Computed values

Calculations on La6PdIn2 (space group P-62m, no. 189) with N12 yield a volume of 31.0 Å³/atom.
With HISS+SOC, we obtain for the (1 0 1) surface of Ba3Lu2O6 (space group I4/mmm, no. 139) (4.2-Å-thick slab) a calculated direct band gap of 4.289 eV.
Calculations on neutral interstitial germanium (Ge_i) in BaMg4Ge2Si (space group P4/mmm, no. 123) (32-atom supercell, elemental reference states) with PET-OMAD-S (machine-learned potential) yield an energy of formation of 1.01 eV.
With r²SCAN, we obtain for Rb substituting for Sr (site 2 of 3) in Sr3Mn2FeO9 (space group P3m1) (1 in 9) a spin polarization near the Fermi level of 29.24 %, a total spin magnetic moment of the cell of 11 μB and a largest on-site spin moment of 2.939 μB.
With GGA-PBEsol, we obtain for the (11-20) surface of CsSmS2 (space group R-3m) (6.2 Å film) an average nearest-neighbor distance ⟨d_NN⟩ of 2.878 Å, a slab thickness between the outermost nuclei of 4.730 Å and a shortest interatomic distance d_min of 2.647 Å.
Calculations on Ca4TeSF4 (space group Cmmm) with PET-MAD-S 1.6 (machine-learned potential) yield a formation energy per atom of -3.37 eV atom⁻¹.
With r²SCAN, we obtain for a zinc-for-silicon substitution (Zn_Si) in Ti5Si3 (space group P6_3/mcm, no. 193) (substituted fraction x = 1/18) a unit-cell parameter a of 7.450 Å, a c of 5.122 Å, a doped-site bond distance d_avg, averaged over the 11 nearest neighbours of 2.735 Å and a volume change per atom of 0.318 %.
With BEEF-vdW, we obtain for Zr substituting for La (site 1 of 2) in Ca3La3Sn4 (space group Amm2) (1 in 9) a DOS within ~0.4 eV of E_F of 0.668 states/eV per atom.
With PBEsol+DMFT, we obtain for a neutral tin antisite on the selenium site (Sn_Se) (3-fold site) in Cr4SnSe8 (space group F-43m, no. 216) (26-atom host supercell) a long-time d-shell moment in the paramagnet (maximum over sites) of 3.471 μB and a maximum short-time (τ = 0) d-shell moment of 3.681 μB.
With GAM, we obtain for the (0 0 1) surface of VNbO4 (space group C2/m, no. 12) (6.2-Å-thick slab) (remark: doubtful: it includes the strain energy of another functional's geometry) a surface energy σ of 0.42 J/m².
With HSE, we obtain for a neutral cesium vacancy (V_Cs) in CsNa2SbSe4 (space group I-42m, no. 121) (32-atom host supercell) (remark: doubtful) a total spin magnetic moment of the cell of 1 μB.
With r²SCAN, we obtain for a carbon-for-nitrogen substitution (C_N) in Ca4N2ClI (space group R-3m, no. 166) (substituted fraction x = 1/8) a total spin magnetic moment of the cell of 1 μB.